Computed values

r2SCAN meta-GGA gives P2 Pd1 Sm2 (P63/mmc) a phonon-limited resistivity at 300 K along the most conductive direction (r2SCAN) of 41.96 micro-ohm cm. r2SCAN meta-GGA gives Cu1 Pd1 Sr2 (P21/m) a phonon-limited resistivity at 300 K along the most conductive direction (r2SCAN) of 8.88 micro-ohm cm. r2SCAN meta-GGA gives ScTiB4 (P6/mmm) a phonon-limited resistivity at 300 K along the most conductive direction (r2SCAN) of 6.76 micro-ohm cm. r2SCAN meta-GGA predicts that In2 Li7 (P-3m1) has a phonon-limited resistivity at 300 K along the most conductive direction (r2SCAN) of 19.90 micro-ohm cm. r2SCAN meta-GGA gives C6 Ta1 Ti5 (C2/m) a phonon-limited resistivity at 300 K along the most conductive direction (r2SCAN) of 13.06 micro-ohm cm. r2SCAN meta-GGA gives B3 Ru2 (P63/mmc) a phonon-limited resistivity at 300 K along the most conductive direction (r2SCAN) of 4.34 micro-ohm cm. r2SCAN meta-GGA gives Cu1 Ge4 Hf2 (Cmcm) a phonon-limited resistivity at 300 K along the most conductive direction (r2SCAN) of 18.78 micro-ohm cm. r2SCAN meta-GGA gives Al5 Cu3 Sc2 (Cmc21) a phonon-limited resistivity at 300 K along the most conductive direction (r2SCAN) of 15.66 micro-ohm cm. r2SCAN meta-GGA gives Nb1 Pd2 Te3 (P21/m) a phonon-limited resistivity at 300 K along the most conductive direction (r2SCAN) of 62.11 micro-ohm cm. r2SCAN meta-GGA gives Ge2 Ru2 Tm1 (I4/mmm) a phonon-limited resistivity at 300 K along the most conductive direction (r2SCAN) of 16.46 micro-ohm cm. r2SCAN meta-GGA predicts that Mg3 Pt12 Sb1 (P4/mmm) has a phonon-limited resistivity at 300 K along the most conductive direction (r2SCAN) of 27.03 micro-ohm cm. r2SCAN meta-GGA predicts that Cu2 Li1 Se2 (P-3m1) has a phonon-limited resistivity at 300 K along the most conductive direction (r2SCAN) of 43.97 micro-ohm cm.